Computed values

The rearranged defect that replaces one Al with C in cubic PtAl2 [#225] was studied in GGA-PBEsol (remark: not checked against measurements), where its formation energy relative to that of off-center C on Al's site equals -0.91 eV.